Simulation summary

Crystal & Case & Functional & Remark & Q$_{Bader}$ of F (ground state) [e] & net Bader charge of the core-ionized fluorine atom, core-hole charge included [e] \\
\hline
fluorinated ($\bar{1}$11) surface of monoclinic HfO$_{2}$ with 18.3 F atoms per nm² & surface F atom (bonded to Hf; 0.5 Å below the adsorbate-free surface's top heavy atom) beside intact adsorbed HF, coverage 0.76 per nm² & r2SCAN on r2SCAN+rVV10 geometries & the surface is metastable, as it has a lower form; a bond of the surface opens & -0.68 & 0.04 \\